DFT results

thallium (0001)/barium tungstate (101) (scheelite structure)
functional: r2SCAN+rVV10
remark: this method failed a lab check: a work of adhesion's change between two substrates
work of interfacial separation per unit area: 0.39 J/m2
work of adhesion W$_{ad}$ (at most 2γ_metal): 0.39 J/m2
equilibrium wetting angle θ$_{eq}$: 99 °

Si0.75Ge0.25/Si0.375Ge0.625 on Si0.75Ge0.25(001)
functional: HSE06 with spin–orbit coupling
conduction band offset E$_{c}$(second layer) − E$_{c}$(first layer): 0.183 eV
valence band offset E$_{v}$(first layer) − E$_{v}$(second layer): -0.389 eV
calculated E$_{g}$(first layer): 1.020 eV
calculated E$_{g}$(second layer): 0.814 eV